Task: estimate the DFT (r2SCAN) result for intermetallic Hf2Ni9Zn (P4/mmm, #123).
Answer: local magnetic moment on Hf -0.03 μB

Task: estimate the DFT (r2SCAN) result for ordered TiIn0.75Ga0.25 (P4/mmm, #123).
Answer: Vzz at the Ga nucleus -9.04 ×10²¹ V/m², ηQ(Ga) 0.02, magnitude of CQ(Ga) 37.4 MHz and max. NQR freq. (Ga) 18.7 MHz

Q: What does r2SCAN+rVV10 give for TlHgAsS3 (Cmce, #64)?
A: The occupation n_6s per Tl atom is 1.9, the Tl 6s-band center vs. VBM (occupied states) is -4.11 eV, the occupation n_6p per Tl atom is 1.0, the occupation n_5d per Hg atom is 9.9, the Hg 5d-band center vs. VBM (occupied states) is -6.40 eV and the occupation n_4s per As atom is 1.7.

Q: What does DFT (r2SCAN) give for CoSnS (cobalt tin sulfide) (P2_1/c, #14)?
A: The energy spacing of the two uppermost valence bands is 0.34 eV.